First-principles data

r2SCAN run on intermetallic Sc2IrGa (No. 47), no spin finished: density = 8.29 g/cm³, cohesive energy = 5.39 eV/atom, states at Fermi level = 0.416 per eV per atom
r2SCAN run on Sc2Os12P7 (scandium osmium phosphide) (No. 174) finished: density = 14.41 g/cm³, energy above competing phases = 112 meV/atom, cohesive energy = 6.54 eV/atom, states at Fermi level = 0.48 per eV per atom
r2SCAN run on intermetallic HfMn6Ga2Sn4 (No. 191) finished: volume = 17.8 Å³/atom
r2SCAN run on (100)-oriented Ga3In2P3S3 surface (No. 25) finished: surface energy = 0.66 J/m2
r²SCAN+rVV10 run on ZnBaSbH (No. 129) finished: volume = 23.3 Å³/atom
r2SCAN run on BaReN3 (C2/c) finished: density = 6.44 g/cm³, energy above competing phases = 20 meV/atom, cohesive energy = 5.42 eV/atom
r2SCAN run on ordered Zr0.25Ti0.75C (No. 65) finished: density = 5.39 g/cm³, energy above competing phases = 61 meV/atom, cohesive energy = 7.20 eV/atom, states at Fermi level = 0.13 per eV per atom
r2SCAN run on ZrCeSrBaO6 (No. 2) finished: shear modulus = 63 GPa, Young's modulus = 163 GPa